First-principles data

Formula & Case & Functional & Remark & Reaction energy from the separated reactants to the adsorbed products [eV] \\
\hline
native oxide of Co metal (wurtzite CoO(0001) model, 5.7 bridging OH groups per nm²) & reaction [C4H9O3P]* + Hf(NMe2)4 → NMe2* + [C4H9O3P]Hf(NMe2)3* (Hf(NMe2)4 = tetrakis(dimethylamido)hafnium) at a full inhibitor layer of butylphosphonic acid (bound by BuPO3H2 → PC4H10O3* + H*; 2.8 per nm²), less one molecule per cell,, in-plane cell area 1.40 nm² & r2SCAN+rVV10 & not checked against measurements; in the adsorbed product the ligand only bridges to the surface & -0.75 \\